Task: estimate the GGA-PBEsol result for the band of the O-H stretch of OH bonded to Hf and Si (one mode per cell) at the reacting site after the step Hf-O-H* + GaMe3 → Hf-O-GaMe2* + CH4 (earlier: HfCl4 binds at O-H and loses Cl as HCl, then H2O replaces the grafted group's Cl with OH, releasing HCl (three times)) on SiO2(101) (α-cristobalite, 4.9 single silanols/nm²) (in-plane cell area of 1.6 nm²) (remark: not checked against measurements; the product may have lower forms).
Answer: out-of-plane IR intensity per cell 40 km/mol